displacement of one H2O from aqueous [Bi(H2O)8]³⁺ by Br⁻ to form [BiBr(H2O)7]²⁺ by PBE0-D3(BJ)/SMD//B3LYP-D4 with 12 explicit outer waters (remark: the same calculation in ωB97M-V/SMD missed its lab check; the method's mean absolute error on like measurements is 3.3 log units) -> log10 of the binding constant at 25 °C 0.4
a-GeSe2, one He atom by r²SCAN+rVV10 (remark: not checked against measurements; a learned potential made the glass) -> solution energy at the lowest site (from the free gas, negative if bound, median over 5 cells) -0.02 eV, solution energy at the lowest site with zero-point energy (from the free gas, negative if bound, median over 5 cells) 0.00 eV
GaAs(110), with one OH on each top Ga and one H on each top As, band of the rock of CH3 bonded to Si (the highest in wavenumber of 3 such; 3 modes per cell) at the reacting site after the step O-H* + SiMe3(NMe2) → O-SiMe3* + HNMe2, 1.4 nm² cell by rev-vdW-DF2 (remark: the product may have lower forms) -> harmonic wavenumber (intensity-weighted mean) 835 cm-1
Ru (P63/mmc), adsorbed atomic Br on the (0001) surface, unreconstructed, with the B step (close-packed, with a triangular microfacet), on the vicinal (01-19) surface with terraces 10.5 Å wide on average, between A and B steps in turn, one Br per 8.1 Å of step, with Br in the terrace's middle, in an hcp hollow, bonded to 3 Ru of the terrace by PBEsol (remark: converged only to about 0.04 eV) -> change in the work function from the clean surface's -0.13 eV
abstraction by H in the gas phase, Al(CH3CH(CH3)O)(CH3)2 + H → Al(CH3CH(CH2)O)(CH3)2 + H2 by ωB97M-V//ωB97X-D3(BJ) -> Eckart tunneling factor at the highest transition state (100 °C) 2.3, Eckart tunneling factor at the highest transition state (200 °C) 1.7, Eckart tunneling factor at the highest transition state (300 °C) 1.4, Eckart tunneling factor at the highest transition state (400 °C) 1.3
beta-Ga2O3 (C2/m), Fe on Ga's site next to Zn on Ga's site, charge +2, spin 3, on the Ga site with 4 O at a mean 1.84 Å and the Ga site with 6 O at a mean 2.00 Å, about C1 symmetry, nucleus: O with 3 Ga at 1.87 to 2.04 Å, 5.77 Å from the atom with the most spin by r²SCAN on HSE06 geometries (remark: the ground state is unsure; in a test radical the isotropic part was over 25% off the all-electron value) -> isotropic ¹⁷O hyperfine coupling a -12.1 MHz, axial ¹⁷O hyperfine coupling b (A∥ = a + 2b) -8.42 MHz
decomposition of surface-bound SiH2Cl2 to surface-bound SiH2Cl and Cl on Si-terminated MnP-type RhSi(011) (b < a < c) bearing a F precoverage of 10.1 per nm², 1.58 nm² cell by RPBE//rev-vdW-DF2 (remark: the surface itself rearranges; the layer rearranges into a lower form than its reference; the layer has a lower arrangement that the search missed; counts from the reactant's rearranged layer; the top may be too high, as its layer is in a higher form than the reactant's; may include a further rebuilding of the surface; only an estimate, as no saddle converged; the reactant is unbound in this method, so this means little) -> activation barrier from the adsorbed reactant 1.24 eV
bare rutile GeO2(110), etch step *GeF3 + HF(g) → *GeF3-F + H (on 1 O) (HF splitting its H-F bond; once the site has reacted with 3 HF), 1.07 nm² cell by r²SCAN+rVV10 (remark: not checked against measurements; no saddle was found; sensitive to the slab's thickness) -> activation barrier (from the start of the path) 0.00 eV
fluorinated (111) surface of cubic bixbyite Y2O3 with 3.1 bridging F atoms per nm², C atom (in C3H9Si; bonded to 3 H and Si; C-Si 1.87 Å; one of 2 alike) of reacted SiMe3Cl (split into C3H9Si (on O) and Cl (on Y)), coverage 0.52 per nm² by r²SCAN ΔSCF on r²SCAN+rVV10 geometries (remark: not checked against measurements; other products may be lower) -> core-level C 1s binding-energy shift (relative to C bonded to 3 H and Si in gaseous SiMe3Cl) -0.75 eV, initial-state part of the C 1s shift (relative to C bonded to 3 H and Si in gaseous SiMe3Cl) 0.19 eV, final-state (screening) part of the C 1s shift (relative to C bonded to 3 H and Si in gaseous SiMe3Cl) -0.94 eV
gaseous PtHMe3, name: hydridotrimethylplatinum by binary-encounter-Bethe (BEB) theory on G0W0 levels//ωB97X-D3(BJ) (remark: not checked against measurements) -> total electron-impact ionization cross section at 70 eV 18.0 Å², total electron-impact ionization cross section at 100 eV 17.3 Å², total electron-impact ionization cross section at 200 eV 13.6 Å², total electron-impact ionization cross section at 500 eV 7.96 Å², total electron-impact ionization cross section at 1000 eV 4.82 Å²
P-doped CdTe (F-43m, 2.3×10²⁰ cm⁻³, 1.56% of Te sites substituted), periodic array of neutral dopants, at the undoped r2SCAN+rVV10 lattice, no spin-orbit coupling by LAK on r²SCAN geometries (remark: the same calculation in HSE06 missed its lab check) -> theoretical change in the band gap (undoped host with as many holes in jellium) 0.003 eV, rise of the absorption edge (undoped host with as many holes in jellium) 0.167 eV, optical effective mass (undoped host with as many holes in jellium) 0.605 m_e, unscreened plasma energy (undoped host with as many holes in jellium) 0.717 eV
Ga-Zn-O in the amorphous phase (Ga:Zn at. ratio 2:1), O atom (bonded to 2 Ga at 1.80 to 1.83 Å), defect-free, quenched sample 6 by r2SCAN (remark: such values missed their lab check; a learned potential made the glass) -> quadrupole coupling C_Q of ¹⁷O -5.24 MHz, field-gradient asymmetry η 0.41
wurtzite Zn0.67Mg0.33O(0001) film sandwiched between Hf-terminated HfN(111) electrodes under short-circuit conditions, 8 cation planes thick, ordered alloy with zigzag chains of the rarer cation, rock-salt HfN strained to fit the film, single domain by PBEsol on r²SCAN+rVV10 geometries (remark: the same calculation in r2SCAN+rVV10 missed its lab check; an interface reacted; carriers spilled into the film in r2SCAN+rVV10, so barriers and fields reflect a pinned band edge, not the interface; includes any change in the interface's bonding) -> change in the electron barrier on polarization switching (pointing away from the electrode minus toward it) 0.71 eV
conversion of H2O2 and GeF2(OH)(OSiH3) to GeF2(OH)(OOH) and SiH3(OH) in an aqueous medium, undissociated molecules at 1 mol/L in pure water, no explicit solvent by r²SCAN-D4/SMD//B3LYP-D4 (remark: checked against only a few measurements) -> Gibbs energy of reaction at 25 °C 20.4 kJ/mol
O interstitial near the SiO2/Si3N4 interface, 0.5 Å into the amorphous SiO2 from interface 2, bonded to 2 Si at charge +2, bonded to 2 Si at charge -2 by TASK (remark: one site in one model; includes a wider rearrangement of the stack; the same calculation in HSE06 missed its lab check) -> transition level above valence band of amorphous Si3N4 (+1/0) 0.39 eV
amorphous mixed oxide of indium, gallium and zinc in the atomic proportions 2:1:3, In atom (bonded to 5 O; 3.20 Å from the defect) at interstitial H (charge +1; as a hydroxyl; nearest metals In at 2.6 Å, Ga at 2.6 Å, In at 2.7 Å, In at 3.1 Å and In at 3.2 Å) by r2SCAN (remark: such values missed their lab check, which had only other elements; a learned potential made the glass; includes a lasting rearrangement of the glass) -> quadrupole coupling C_Q of ¹¹⁵In -213 MHz, field-gradient asymmetry η 0.86
gaseous ZnClI, name: chloroiodozinc by binary-encounter-Bethe (BEB) theory on Hartree-Fock orbitals with an ωB97M-V threshold (remark: this method missed its lab check) -> peak total electron-impact ionization cross section 10.8 Å²
aluminum nitride, nickel substituting for aluminum, charge -2, spin 1/2, about Cs symmetry, nucleus: Ni with 4 N at 2.06 to 2.18 Å, part of the defect and with the most spin by PBEsol on HSE06 geometries (remark: not checked against measurements) -> quadrupole coupling eQVzz/h of ⁶¹Ni 75.4 MHz
aqueous [Pt(C2H3O2)(OH)(H2O)2], square planar, singlet, ligand bound by 1 carboxyl O; ligand, in any protonation state: acetate by ωB97M-V/SMD//B3LYP-D4 with no outer waters -> intrinsic atomic orbital charge on Pt 0.88 e, intrinsic atomic orbital charge on the acetate ligand -0.60 e, mean intrinsic atomic orbital charge per water ligand 0.17 e, intrinsic atomic orbital charge on the hydroxide ligand -0.62 e, intrinsic atomic orbital charge on the most positive H 0.451 e
initially clean Cu(110) with 2.8 N atoms added per nm², recoil ejection of N from the surface, kick along the outward normal to the N atom, which has 4 N-Cu bonds to the surface and lies 0.02 Å below the highest atom, 0.72 nm² cell at 0 K by r²SCAN molecular dynamics (remark: this method missed its lab check on differences between elements' cohesive energies; from the kinematics of one elastic head-on hit from behind, so not a sputtering threshold) -> minimum He ion energy to give the threshold recoil 7.39 eV, minimum Ne ion energy to give the threshold recoil 5.28 eV, minimum Ar ion energy to give the threshold recoil 6.65 eV, minimum Kr ion energy to give the threshold recoil 10.4 eV, minimum Xe ion energy to give the threshold recoil 14.7 eV, minimum electron energy to give the threshold recoil 31.6 keV
HfO2/SiO2 on Si0.75Ge0.25(001) strained to Si, Si atom (bonded to 1 N at 1.84 Å, 2 Si at 2.38 to 2.49 Å and 1 Ge at 2.53 Å; bonded to the added N; 1.8 Å into the Si0.75Ge0.25 from the Si0.75Ge0.25/SiO2 interface at the channel's upper face) at N on Si's site with added H (charge 0; 3.2 Å into the Si0.75Ge0.25 from the Si0.75Ge0.25/SiO2 interface at the channel's upper face) in a stack by r²SCAN ΔSCF on HSE06 geometries (remark: atoms' shifts narrowly missed their lab check; one small model of the interface; the alloy is an ordered stand-in; the frozen core made Si's shifts 12% too large in test molecules) -> core-level Si 2p binding-energy shift (relative to the same atom without the defect) 1.02 eV
elementary step N2H4* → 2 NH2* on an Rh(211) slab with 1.7 EtCp/nm² precoverage, 1.78 nm² cell by optB88-vdW//rev-vdW-DF2 (remark: the same calculation in rev-vdW-DF2 missed its lab check on clean surfaces' barriers) -> activation barrier from the adsorbed reactant 0.24 eV, reverse activation barrier from the separately adsorbed products 2.50 eV
elementary step SiH2Cl2* → SiH2Cl* + Cl* on Mo3Si(110) (Si termination) with CO pre-adsorbed at 3.0 per nm², 1.35 nm² cell by harmonic transition-state theory on rev-vdW-DF2 (remark: this method missed its lab check on clean surfaces' barriers; an adsorbed state may be short-lived; it may split as it lands) -> log10 of the forward rate constant in s⁻¹ (200 °C) 9.2, log10 of the forward rate constant in s⁻¹ (300 °C) 9.8, log10 of the forward rate constant in s⁻¹ (400 °C) 10.2
gaseous fluoromethane (CH3F), F atom (bonded to C), isolated molecule by CCSD(T) with a fixed core hole on r²SCAN+rVV10 geometries -> core-level F 1s binding-energy shift (relative to F bonded to H in gaseous HF) -1.45 eV